DFT results

| formula | space group | case | functional | carbon-13 contact hyperfine coupling [MHz] | anisotropic ¹³C HFC A_aniso (A∥ = A_iso + 2A_aniso) [MHz] | net unpaired spin inside the atomic Voronoi polyhedron [electrons] | PAW-sphere s spin population of the atom [electrons] | p-orbital spin population in the atom's PAW sphere [electrons] |
|---|---|---|---|---|---|---|---|---|
| carbon | No. 227 | Mg–H defect pair (Mg_C–H_i), charge 0, spin 1/2, about Cs symmetry, nucleus: C with 4 C at 1.50 to 1.55 Å, 2.33 Å from the atom with the most spin, mean of 2 alike | HSE06 | 13.7 | 2.76 | 0.019 | 0.002 | 0.013 |